HSE06 on r²SCAN geometries predicts that an O atom (neighbours Ga at 1.90 Å (which has 4 O), Ga at 1.95 Å (4 O), Zn at 2.09 Å (4 O), In at 2.27 Å (2 O); 2.98 Å from the defect) at an O vacancy holding one H (charge -1; as H on metal; the missing O was bonded to 2 In and 2 Zn; nearest metals Zn at 1.7 Å, Zn at 1.9 Å, In at 2.7 Å, In at 2.7 Å and Ga at 3.2 Å) in a-InGaZnO4 (cooling rate 270 K/ps) (remark: such values missed their lab check; a learned potential made the glass; metals trap two of the electrons, and in HSE06 such forms are almost never as stable as charge +1; includes a lasting rearrangement of the glass) has a ¹⁷O quadrupolar coupling constant C_Q of 2.88 MHz and an electric-field-gradient (EFG) asymmetry η of 0.35.